Calculated properties

| crystal | space group | theory | result |
|---|---|---|---|
| K$_2$Pt(CN)$_4$Br$_2$ | #14 | r²SCAN | electron effective mass m$_n$* (density of states) 2.4 mₑ; N$_c$ at 300 K 9.1e+19 cm^-3; energy offset of the second conduction band from the first 0.10 eV; effective mass (holes) 2.9 mₑ; hole DOS mass m$_{dh}$ 5.2 mₑ; N$_v$ at 300 K 3e+20 cm^-3 |
| AuBi$_2$ | #205 | r²SCAN+rVV10 | real relative permittivity (n² − k²) at 633 nm -15; imaginary part of the dielectric function at 633 nm 27 |